We ran GGA-PBEsol on the point defect Li_Zn (8-fold site) in Gd2Zn6Ge3 (P-62m) (doped with 16.7% lithium) and found that its electronic DOS in a window of about ±0.4 eV centered on the Fermi energy is 0.352 states/eV per atom, its DOS spin polarization near EF is -23.81 %, its net spin magnetic moment per cell is 14.04 μB and its maximum site-projected spin moment is 6.788 μB.
When Ti4CuGaN2 (P-6m2) is calculated with r²SCAN, the a is 2.983 Å and the lattice parameter c is 13.12 Å.
We ran r²SCAN on a neutral P vacancy (site 1 of 3) in CuGe2P3 (Cc) (36-atom cell, from the pure elements) and found that its formation energy is 1.51 eV.
When the CuIrS2(11-20) surface (R-3m) (14.3 Å slab) is calculated with HSE12s (remark: doubtful: it includes the strain energy of another functional's geometry), the surface energy is 1.13 J m⁻².
When the (001) surface of Sr3In2P4 (Pnnm) (4.3 Å film) is calculated with HSE, the calculated min. direct gap is 1.556 eV.
When AgSnGeSe4 (C2) is calculated with DFT-LDA, the electronic DOS in a window of about ±0.4 eV centered on the Fermi energy is 0.362 states/eV per atom.
We ran r2SCAN+rVV10 on the (100) surface of CoGe (Pnma) (13.4 Å film) (remark: doubtful: the cells may be in different spin or electronic states, so their differences needn't come from the stated change) and found that its electronic DOS in a window of about ±0.2 eV centered on the Fermi energy is 0.459 states/eV per atom.
We ran GGA-PBEsol on the Ga3AlAs2Sb2(0 1 0) surface (Cm) (10.5 Å slab) and found that its surface energy is 0.57 J m⁻².
When the point defect As_Ge in SrMg6Ge2 (P4/mmm) (1/8 substitution) is calculated with r²SCAN, the a is 4.464 Å, the lattice parameter c is 10.42 Å, the doped-site bond distance d_avg, averaged over the 5 nearest neighbours is 2.766 Å and the volume change per atom is -0.001 %.
We ran HSE on the neutral point defect V_Ba in Ba2Cu4SnSb3 (P-4m2) (supercell size: 30 atoms) and found that its electronic DOS in a window of about ±0.4 eV centered on the Fermi energy is 0.328 states/eV per atom.
We ran GGA-PBEsol on the Zr2Ru3PdSi3(0 1 0) surface (Amm2) (5.4 Å slab) and found that its electronic DOS in a window of about ±0.2 eV centered on the Fermi energy is 0.792 states/eV per atom.
When Mg2Ge2Sb3As (C2) is calculated with mBEEF (remark: doubtful: it includes the strain energy of another functional's geometry), the formation energy is -0.17 eV/atom.